Calculated properties

rMS-RPBEl gives LaY2Co2B2O3 (I4/mmm) (-0.5% biaxial strain in the (001) plane) a near-Fermi-level density of states (DOS, window half-width ≈ 0.2 eV) of 0.289 states/eV per atom.
SCAN predicts that Na₂PtC₆N₆ (P3̄1m) ((0001) biaxial strain, ε = +1%) has a theoretical band gap of 6.20 eV.